Calculated properties

ωB97M-V//r²SCAN+rVV10 gives the etch step CHF3(g) → CF2 (near the surface, with no covalent bond to it) + F (on 1 Al) + H (on 1 O) (CHF3 breaking its C-F bond) on clean α-Al2O3(0001) (1.37 nm² surface cell) (remark: not checked against measurements) an activation energy from the adsorbed state of 0.73 eV, an ETS − E_separated reactants of -0.08 eV and a reverse barrier of 0.16 eV.

r²SCAN+rVV10 predicts that the reaction Ge2H6(g) → GeH3* + GeH3* (dissociative adsorption) at the two atoms of one dimer (bare Si and bare Si) on Cl/Si(001)-(2×1), Cl-covered everywhere but the reaction site (2.36 nm² surface cell) (remark: this method missed its lab check on barriers; a lower path may exist) has an activation energy from the adsorbed state of 0.87 eV, an ETS − E(separated reactants) of 0.09 eV and a reverse barrier of 2.76 eV.

rev-vdW-DF2//r²SCAN+rVV10 predicts that the etch step (*O)SiF3 + H2O(g) → *OH + SiF3(OH)(g) (H2O breaking the last Si-O back bond; once the site has reacted with 2 HF) on α-cristobalite SiO2(101) with a surface F concentration of 4.9 × 10¹⁴ atoms/cm² (1.63 nm² surface cell) (remark: r2SCAN+rVV10 missed its lab check on barriers) has an activation energy from the adsorbed state of 1.27 eV, an energy of the transition state with respect to the infinitely separated reactants of 0.75 eV and a reverse barrier from the adsorbed products of 1.13 eV.

rev-vdW-DF2//r²SCAN+rVV10 gives the reaction MoO2Cl2 → MoO2Cl* + Cl* at a full inhibitor layer of hexafluoroacetylacetone (enol) (bound by Hhfac → C5HO2F6* + ½ H2; 2.8 per nm²) on bare TiN(100) surface (1.78 nm² supercell) (remark: not checked against measurements; an unconfirmed saddle; its electronic state is in doubt) an activation barrier from the adsorbed state of 1.03 eV.